Computed values

Formula; Symmetry; Case; Method; Remark; Result
bixbyite In2O3; -; Ni_In, on the In site with 6 O neighbours at a mean 2.18 Å, net spin 1 μB at charge 0 and 2 μB at charge -1; HSE06 + one-dimensional multiphonon theory; "the host also self-traps holes; from an extrapolated curve; near or past the s-wave limit, so it only shows fast capture; such values missed their lab check badly, and real capture can be far faster"; "direct multiphonon-emission cross section for valence-band hole capture at 300 K, q = -1 2e-14 cm²; direct multiphonon-emission cross section for valence-band hole capture at 150 K, q = -1 2.4e-14 cm²; direct multiphonon-emission cross section for valence-band hole capture at 450 K, q = -1 2.1e-14 cm²; direct multiphonon hole capture coefficient at 300 K for the defect in charge state -1 1.1e-07 cm³/s; activation energy of the hole capture cross section near 300 K for charge state -1 0.00 eV"
α-quartz SiO2; P3_221, no. 154; H_i–H_i, net spin 1 μB at charge -1 and 0 μB at charge -2; r2SCAN + one-dimensional multiphonon theory with HSE06 coupling; "one charge is never the lowest (negative U); the pair isn't bound at some charges; one vibration describes it poorly; the repulsion is overstated; depends on where the coupling is taken; such values missed their lab check badly, and real capture can be far faster"; electron trapping cross-section at 300 K, direct multiphonon mechanism, trap charge -1 before capture 3e-21 cm²
zincblende SiGe; F-43m, no. 216; Ni_Si, an ordered alloy, net spin 1 μB at charge +1 and 2 μB at charge 0; HSE06 + one-dimensional multiphonon theory; "the same atoms are lower as another defect; the spin is unsure; from an extrapolated curve; such values missed their lab check badly, and real capture can be far faster"; "direct multiphonon-emission cross section for valence-band hole capture at 300 K, q = 0 4.4e-14 cm²; direct multiphonon-emission cross section for valence-band hole capture at 150 K, q = 0 8.5e-14 cm²; direct multiphonon-emission cross section for valence-band hole capture at 450 K, q = 0 2.9e-14 cm²; direct multiphonon hole capture coefficient at 300 K for the defect in charge state 0 7.5e-07 cm³/s; activation energy of the hole capture cross section near 300 K for charge state 0 -0.03 eV"
monoclinic HfO2; P2_1/c, no. 14; H_i, net spin 1 μB at charge 0 and 0 μB at charge -1; r2SCAN + one-dimensional multiphonon theory with HSE06 coupling; "one charge is never the lowest (negative U); the host also self-traps holes; from an extrapolated curve; other routes probably dominate; near or past the s-wave limit, so it only shows fast capture; depends on where the coupling is taken; such values missed their lab check badly, and real capture can be far faster"; direct multiphonon-emission cross section for valence-band hole capture at 300 K, q = -1 4.6e-14 cm²
beta-Si3N4; -; Vac_N–Ge_Si, on the N site with 3 Si neighbours at a mean 1.74 Å, net spin 0 μB at charge -1 and 1 μB at charge -2, in a metastable form at charge -1; HISS + one-dimensional multiphonon theory with HSE06 coupling; "from an extrapolated curve; such values missed their lab check badly, and real capture can be far faster"; electron trapping cross-section at 300 K, direct multiphonon mechanism, trap charge -1 before capture 7.7e-19 cm²
orthorhombic Si2N2O; Cmc2_1, no. 36; Al_Si, net spin 1 μB at charge 0 and 0 μB at charge -1; HSE06 + one-dimensional multiphonon theory; "from an extrapolated curve; near or past the s-wave limit, so it only shows fast capture; such values missed their lab check badly, and real capture can be far faster"; "direct multiphonon-emission cross section for valence-band hole capture at 300 K, q = -1 4.7e-12 cm²; direct multiphonon-emission cross section for valence-band hole capture at 150 K, q = -1 9.4e-12 cm²; direct multiphonon-emission cross section for valence-band hole capture at 450 K, q = -1 3e-12 cm²; direct multiphonon hole capture coefficient at 300 K for the defect in charge state -1 3.6e-05 cm³/s; activation energy of the hole capture cross section near 300 K for charge state -1 -0.03 eV"
GaN; -; W_i, net spin 0 μB at charge +4 and 1 μB at charge +3, in a metastable form at charge +3; HSE06 + one-dimensional multiphonon theory; "the carrier changes its orbital on the way; the repulsion is overstated; such values missed their lab check badly, and real capture can be far faster"; "direct multiphonon-emission cross section for valence-band hole capture at 300 K, q = +3 4.9e-23 cm²; direct multiphonon-emission cross section for valence-band hole capture at 450 K, q = +3 6.1e-22 cm²; direct multiphonon hole capture coefficient at 300 K for the defect in charge state +3 4.9e-16 cm³/s; activation energy of the hole capture cross section near 300 K for charge state +3 0.17 eV"
InGaZnO4; P2/m; Re on Ga's site, with its cations ordered, net spin 1 μB at charge +3 and 2 μB at charge +2; HSE06 + one-dimensional multiphonon theory; "other routes probably dominate; depends on where the coupling is taken; such values missed their lab check badly, and real capture can be far faster"; "electron trapping cross-section at 300 K, direct multiphonon mechanism, trap charge +3 before capture 5.9e-18 cm²; electron trapping cross-section at 150 K, direct multiphonon mechanism, trap charge +3 before capture 4.3e-18 cm²; electron trapping cross-section at 450 K, direct multiphonon mechanism, trap charge +3 before capture 9.4e-18 cm²; Cn (300 K, direct multiphonon capture, defect charge q = +3 before capture) 1.4e-10 cm³/s; apparent activation energy for thermally activated electron capture, from σn(T) near 300 K, capture at charge +3 0.03 eV"
wurtzite AlN; P63mc; Ni on Al's site, net spin 3 μB at charge 0 and 2 μB at charge -1; HSE06 + one-dimensional multiphonon theory; "other routes probably dominate; such values missed their lab check badly, and real capture can be far faster"; "direct multiphonon-emission cross section for valence-band hole capture at 300 K, q = -1 1.6e-21 cm²; direct multiphonon-emission cross section for valence-band hole capture at 150 K, q = -1 2e-21 cm²; direct multiphonon-emission cross section for valence-band hole capture at 450 K, q = -1 2.6e-21 cm²; direct multiphonon hole capture coefficient at 300 K for the defect in charge state -1 1.5e-14 cm³/s; activation energy of the hole capture cross section near 300 K for charge state -1 0.01 eV"
InP; -; Ir_In, net spin 0 μB at charge +2 and 1 μB at charge +1; r2SCAN + one-dimensional multiphonon theory with HSE06 coupling; "from an extrapolated curve; other routes probably dominate; such values missed their lab check badly, and real capture can be far faster"; electron trapping cross-section at 300 K, direct multiphonon mechanism, trap charge +2 before capture 6.5e-24 cm²
monoclinic ZrO2; P21/c; Hg on Zr's site, net spin 1 μB at charge -3 and 0 μB at charge -4; r2SCAN + one-dimensional multiphonon theory with HSE06 coupling; "one charge is never the lowest (negative U); it has rearranged away from the named sites; the host also self-traps holes; other routes probably dominate; such values missed their lab check badly, and real capture can be far faster"; direct multiphonon-emission cross section for valence-band hole capture at 300 K, q = -4 2.1e-21 cm²
4H-SiC; P63mc; B on C's site, on the quasi-cubic site of C, net spin 1 μB at charge 0 and 0 μB at charge -1; DD-r2SCAN + one-dimensional multiphonon theory with HSE06 coupling; "the carrier changes its orbital on the way; from an extrapolated curve; near or past the s-wave limit, so it only shows fast capture; such values missed their lab check badly, and real capture can be far faster"; direct multiphonon-emission cross section for valence-band hole capture at 300 K, q = -1 1.7e-13 cm²
Ge; -; Ti_Ge, net spin 0 μB at charge 0 and 1 μB at charge -1; r2SCAN + one-dimensional multiphonon theory with HSE06 coupling; "other routes probably dominate; such values missed their lab check badly, and real capture can be far faster"; electron trapping cross-section at 300 K, direct multiphonon mechanism, trap charge 0 before capture 3e-20 cm²
α-Al2O3; R-3c; interstitial Rh, net spin 0 μB at charge -1 and 1 μB at charge -2; HSE06 + one-dimensional multiphonon theory; "the same atoms are lower as another defect; from an extrapolated curve; such values missed their lab check badly, and real capture can be far faster"; "electron trapping cross-section at 300 K, direct multiphonon mechanism, trap charge -1 before capture 7.5e-19 cm²; electron trapping cross-section at 150 K, direct multiphonon mechanism, trap charge -1 before capture 2.5e-21 cm²; electron trapping cross-section at 450 K, direct multiphonon mechanism, trap charge -1 before capture 1e-17 cm²; Cn (300 K, direct multiphonon capture, defect charge q = -1 before capture) 1.4e-11 cm³/s; apparent activation energy for thermally activated electron capture, from σn(T) near 300 K, capture at charge -1 0.19 eV"
diamond cubic Si; Fd-3m; Mn on Si's site, net spin 4 μB at charge -1 and 5 μB at charge -2; DD-r2SCAN + one-dimensional multiphonon theory with HSE06 coupling; such values missed their lab check badly, and real capture can be far faster; electron trapping cross-section at 300 K, direct multiphonon mechanism, trap charge -1 before capture 1.2e-17 cm²
beta-Ga2O3; C2/m, no. 12; Cr_Ga, on the Ga site with 4 O neighbours at a mean 1.84 Å, net spin 1 μB at charge +2 and 2 μB at charge +1, in a metastable form at charge +1; DD-r2SCAN + one-dimensional multiphonon theory with HSE06 coupling; "the host also self-traps holes; from an extrapolated curve; the repulsion is overstated; such values missed their lab check badly, and real capture can be far faster"; direct multiphonon-emission cross section for valence-band hole capture at 300 K, q = +1 3.4e-21 cm²
GaAs; -; vanadium substituting for Ga, net spin 2 μB at charge 0 and 3 μB at charge -1; HSE06 + one-dimensional multiphonon theory; "from an extrapolated curve; such values missed their lab check badly, and real capture can be far faster"; "electron trapping cross-section at 300 K, direct multiphonon mechanism, trap charge 0 before capture 1.5e-15 cm²; electron trapping cross-section at 150 K, direct multiphonon mechanism, trap charge 0 before capture 2.8e-15 cm²; electron trapping cross-section at 450 K, direct multiphonon mechanism, trap charge 0 before capture 1e-15 cm²; Cn (300 K, direct multiphonon capture, defect charge q = 0 before capture) 7e-08 cm³/s; apparent activation energy for thermally activated electron capture, from σn(T) near 300 K, capture at charge 0 -0.02 eV"
wurtzite ZnO; P63mc; vacancy of O next to interstitial H, net spin 0 μB at charge +3 and 1 μB at charge +2, in a metastable form at charge +2; r2SCAN + one-dimensional multiphonon theory with HSE06 coupling; "one charge is never the lowest (negative U); the pair isn't bound at some charges; from an extrapolated curve; near or past the s-wave limit, so it only shows fast capture; such values missed their lab check badly, and real capture can be far faster"; electron trapping cross-section at 300 K, direct multiphonon mechanism, trap charge +3 before capture 5.7e-12 cm²